crystal  space group  system  theory  result
AlNi2Ti2Sb  R3m, #160  -0.8% biaxial strain in the (0001) plane  PET-OMat-S (machine-learned potential)  strain-induced change in total energy 1.591 meV per atom; mean in-plane normal stress in the tension-positive convention -1.940 GPa
NiCoSi2  Pmm2, #25  +3% shear strain between [001] and [010]  PET-OMat-S (machine-learned potential)  strain-induced change in total energy 4.061 meV per atom; τ_shear 3.811 GPa
Ba2Ag2PBi  P-6m2  -1.5% biaxial strain in the (11-20) plane  DFT-PBEsol  strain-induced change in total energy 3.199 meV per atom; mean in-plane normal stress in the tension-positive convention -1.235 GPa
Ca2Mg2OF6  Pmmn  -1% biaxial strain in the (001) plane  MACE-MPA-0 (machine-learned potential)  strain-induced change in total energy 1.213 meV per atom; mean in-plane normal stress in the tension-positive convention -1.521 GPa
Ti2Si3C5  R3m, #160  -1.2% biaxial strain in the (0001) plane  DFT-PBEsol  strain-induced change in total energy 4.537 meV per atom; mean in-plane normal stress in the tension-positive convention -5.364 GPa
ordered Ta1.5Nb0.5O5  Amm2, #38  +1.6% biaxial strain in the (001) plane  SevenNet-l3i5 (machine-learned potential)  strain-induced change in total energy 4.768 meV per atom; mean in-plane normal stress in the tension-positive convention 2.663 GPa
WMoO6  P4cc  -0.8% biaxial strain in the (001) plane  DFT (LDA)  strain-induced change in total energy 1.253 meV per atom; mean in-plane normal stress in the tension-positive convention -2.076 GPa
alpha-calcium pentafluoroaluminate  C2/c, #15  +1.5% shear strain between [001] and [010]  PBE+D3(BJ)  strain-induced change in total energy 0.537 meV per atom; τ_shear 0.851 GPa
Zn4CuMn3  Im-3m, #229  -1% biaxial strain in the (111) plane  SevenNet-0 (machine-learned potential)  strain-induced change in total energy 1.355 meV per atom; mean in-plane normal stress in the tension-positive convention -1.533 GPa
Ga8CoY2  P4/mmm, #123  -1% uniaxial strain along [001]  MACE-MPA-0 (machine-learned potential)  strain-induced change in total energy 0.627 meV per atom; σ (uniaxial, tension positive) -1.106 GPa
ordered Si0.5Ge0.5  R-3m, #166  -2% uniaxial strain along [11-20]  PET-OMat-S (machine-learned potential)  strain-induced change in total energy 3.854 meV per atom; σ (uniaxial, tension positive) -2.786 GPa
H2HgSnO4  Pmc2_1, #26  +2% biaxial strain in the (001) plane, other dimensions held  SevenNet-0 (machine-learned potential)  strain-induced change in total energy 5.142 meV per atom; mean in-plane normal stress in the tension-positive convention 3.424 GPa
Ga3AlN4  P-43m  +1.6% biaxial strain in the (001) plane  RPBE  strain-induced change in total energy 4.242 meV per atom; mean in-plane normal stress in the tension-positive convention 3.682 GPa
NbTaCN  Pm, #6  +2% biaxial strain in the (001) plane  SevenNet-l3i5 (machine-learned potential)  strain-induced change in total energy 16.54 meV per atom; mean in-plane normal stress in the tension-positive convention 11.34 GPa
ordered PbZr0.5Ti0.5O3  I4/m, #87  -0.8% biaxial strain in the (001) plane  DFT-PBEsol  strain-induced change in total energy 1.702 meV per atom; mean in-plane normal stress in the tension-positive convention -2.344 GPa
diantimony triselenide (Sb2Se3)  Pnma, #62  +1.5% biaxial strain in the (100) plane, other dimensions held  PET-OMat-S+D3(BJ) (machine-learned potential)  strain-induced change in total energy 3.344 meV per atom; mean in-plane normal stress in the tension-positive convention 1.276 GPa
ordered Ga0.5Al0.5N  Pmn2_1, #31  -1.5% biaxial strain in the (100) plane  MACE-MPA-0 (machine-learned potential)  strain-induced change in total energy 5.542 meV per atom; mean in-plane normal stress in the tension-positive convention -5.284 GPa
TiCu2Cs2Se4  P4_2/mcm, #132  -3% biaxial strain in the (001) plane  PET-MAD-S 1.6 (machine-learned potential)  strain-induced change in total energy 8.931 meV per atom; mean in-plane normal stress in the tension-positive convention -1.850 GPa
ordered In0.5Sc0.25Al0.25N  Pm, #6  +3% biaxial strain in the (100) plane  PET-OMAD-S (machine-learned potential)  strain-induced change in total energy 20.77 meV per atom; mean in-plane normal stress in the tension-positive convention 7.736 GPa
ordered AlP0.5Sb0.5  P-4m2, #115  +2.4% uniaxial strain along [100], other dimensions held  DFT-PBE  strain-induced change in total energy 4.943 meV per atom; σ (uniaxial, tension positive) 2.686 GPa
CdYCsSe3  Cmcm, #63  -1% biaxial strain in the (010) plane  AM05  strain-induced change in total energy 1.446 meV per atom; mean in-plane normal stress in the tension-positive convention -0.749 GPa
NbMo3N4  P-6m2  -0.5% biaxial strain in the (0001) plane  PET-OMat-S (machine-learned potential)  strain-induced change in total energy 0.981 meV per atom; mean in-plane normal stress in the tension-positive convention -3.088 GPa
elemental silicon (Si)  C2/m, #12  +1.6% biaxial strain in the (001) plane, other dimensions held  PET-OMat-S (machine-learned potential)  strain-induced change in total energy 6.004 meV per atom; mean in-plane normal stress in the tension-positive convention 2.739 GPa
indium mononitride (InN)  F-43m, #216  +2% uniaxial strain along [111]  DFT-PBEsol  strain-induced change in total energy 3.688 meV per atom; σ (uniaxial, tension positive) 4.097 GPa